Computed values

benzaldehyde adsorbed on hydroxylated α-Al2O3(0001), with 15.3 bridging OH per nm², coverage 0.73 per nm², intact by ωB97M-V//r2SCAN+rVV10 (remark: not checked against measurements) => adsorption energy (negative if bound) -0.88 eV